Calculated properties

crystal & symmetry & functional & result \\
\hline
Cu6FeGeS8 & F-43m & r2SCAN & volume 17.8 Å³/atom \\
La$_3$YO$_6$ & Ia-3, cubic & r2SCAN & electrons per atom (filled shells, La 5d) 1.2; band centre from the valence band top (filled shells, La 5d) -1.80 eV; electrons per atom (filled shells, La 4f) 0.2; band centre from the valence band top (filled shells, La 4f) -0.96 eV; electrons per atom (filled shells, Y 4d) 1.1; band centre from the valence band top (filled shells, Y 4d) -1.78 eV \\